Calculations on the reaction C2F3O2* + H* → CF3COOH at a full inhibitor layer of CF3COOH (bound by CF3COOH + OH* → C2O2F3* + H2O; 3.4 per nm²) on amorphous SiO2 film surface with an areal OH density of 4.1/nm² (1.45 nm² supercell) with transition-state theory on rev-vdW-DF2//r²SCAN+rVV10 (remark: r2SCAN+rVV10 missed its lab check on layers' densities and losses; one patch of a glass that a learned potential made; the adsorbed product is no minimum; the slab has a lower form) yield an Arrhenius activation energy of the gaseous product's desorption step, 250 °C of 0.50 eV and a log10(k_des/s⁻¹) of the gaseous product at 250 °C of 12.4.